Computed values

When BaMgAgGe2 (space group I-4m2, No. 119) is calculated with DFT-PBEsol, the formation energy is -0.47 eV atom⁻¹. When CaScTiPt2 (space group I-4m2, No. 119) is calculated with DFT-r2SCAN, the formation energy is -0.97 eV atom⁻¹. When Cs2AsP2 (space group C2/m, No. 12) is calculated with DFT-r2SCAN, the formation energy is -0.59 eV atom⁻¹. When Li3AgLu4Te8 (space group P-3m1, No. 164) is calculated with SCAN+rVV10, the formation energy is -1.25 eV atom⁻¹.